## PtSeTe (No. 156), As_Se defect, 1 in 9
PBE+D3(BJ) results
remark: doubtful
density of states within about 0.4 eV of the Fermi energy: 0.309 states/eV per atom

## Hg2Sb2Te5 (P-3m1)
PBE+D3(BJ) results
density of states within about 0.4 eV of the Fermi energy: 0.326 states/eV per atom

## LaPb3 (No. 123), under +1% of biaxial strain in the (001) plane
DFT-PBEsol results
density of states within about 0.4 eV of the Fermi energy: 0.625 states/eV per atom

## ZrTiSi4 (No. 22), Hf_Zr defect, 25% Hf
LAK results
density of states within about 0.4 eV of the Fermi energy: 0.318 states/eV per atom

## Hf3NbN4 (No. 221)
DFT-r2SCAN results
density of states within about 0.4 eV of the Fermi energy: 0.381 states/eV per atom

## Si4GeC3 (No. 215)
DFT-r2SCAN results
density of states within about 0.4 eV of the Fermi energy: 0.090 states/eV per atom

## PdAu (No. 166), Vac_Pd[0] defect, under +1% of biaxial strain in the (0001) plane ({111} on the underlying cubic axes), 32-atom cell
DFT-PBEsol results
density of states within about 0.4 eV of the Fermi energy: 0.684 states/eV per atom

## HfZrTiN3 (No. 107), Vac_Ti[0] defect, 30-atom cell
DFT-PBEsol results
density of states within about 0.4 eV of the Fermi energy: 0.276 states/eV per atom

## CaMgNi4 (F-43m)
DFT-PBEsol results
density of states within about 0.4 eV of the Fermi energy: 0.903 states/eV per atom

## hcp Ni (No. 194), Cu_Ni defect, 4.17% Cu
DFT-PBEsol results
density of states within about 0.4 eV of the Fermi energy: 1.610 states/eV per atom
spin polarisation of the electronic states near the Fermi level: -67.68 %
net spin magnetic moment per cell: 14.41 μB
highest spin moment of any atom: 0.678 μB

## TaW2C3 (No. 187), Ta_W[0] defect, 24-atom cell
DFT-PBEsol results
density of states within about 0.4 eV of the Fermi energy: 0.425 states/eV per atom

## Ir2AgCu2Al5 (No. 8), Vac_Cu[0] defect (10-fold site), 30-atom cell
DFT-r2SCAN results
density of states within about 0.4 eV of the Fermi energy: 0.351 states/eV per atom

## C15 HfFe2 (No. 227), Cu_Fe defect, 1 in 16
DFT-r2SCAN results
density of states within about 0.4 eV of the Fermi energy: 0.589 states/eV per atom
spin polarisation of the electronic states near the Fermi level: -20.09 %
net spin magnetic moment per cell: 26.67 μB
highest spin moment of any atom: 2.402 μB

## V2NbC3 (No. 164), W_V defect, 25% W
DFT-PBE results
density of states within about 0.4 eV of the Fermi energy: 0.491 states/eV per atom

## Fe2CoNiB2 (No. 42)
DFT-PBEsol results
density of states within about 0.4 eV of the Fermi energy: 0.949 states/eV per atom
spin polarisation of the electronic states near the Fermi level: -29.41 %
highest spin moment of any atom: 1.669 μB

## FeNiB2 (No. 119)
DFT-r2SCAN results
density of states within about 0.4 eV of the Fermi energy: 0.412 states/eV per atom
spin polarisation of the electronic states near the Fermi level: -2.14 %
highest spin moment of any atom: 1.475 μB

## Ru2IrCuAl4 (No. 47), Vac_Al[0] defect (next to 4 Cu and 4 Ru), 32-atom cell
DFT-PBE results
density of states within about 0.4 eV of the Fermi energy: 0.276 states/eV per atom

## Nb, Ta_Nb defect, 1 in 32
DFT (LDA) results
remark: doubtful
density of states within about 0.4 eV of the Fermi energy: 1.302 states/eV per atom

## Pd3Li3Al2 (No. 25), Ag_Pd defect (site 1 of 2), 1 in 12
DFT-PBE results
density of states within about 0.4 eV of the Fermi energy: 0.400 states/eV per atom

## ScTaB4 (Pmmm), Zr substituting for Sc, 1 in 4
DFT-PBE results
density of states within about 0.4 eV of the Fermi energy: 0.142 states/eV per atom

## HfZrMoW3 (No. 160)
optB88-vdW results
density of states within about 0.4 eV of the Fermi energy: 0.517 states/eV per atom

## InAl5 (No. 12), Vac_Al[0] defect (site 1 of 3), 36-atom cell
DFT-PBE results
density of states within about 0.4 eV of the Fermi energy: 0.432 states/eV per atom

## Ti2GeSi3 (No. 5)
BLYP results
density of states within about 0.4 eV of the Fermi energy: 0.354 states/eV per atom

## Sn4Si4C5Ge3 (No. 6)
LAK results
density of states within about 0.4 eV of the Fermi energy: 0.101 states/eV per atom